Computed values

r2SCAN+rVV10 run on ScNbSi (I4/mmm), neutral Si vacancy, 30-atom cell, from the pure elements (remark: doubtful: it includes the strain energy of another functional's geometry) finished: energy of formation = 3.22 eV
optB88-vdW run on WMoSi₂C₄(11-20) (P3m1), 7.7-Å-thick slab (remark: doubtful: it includes the strain energy of another functional's geometry) finished: E_surf = 2.36 J/m2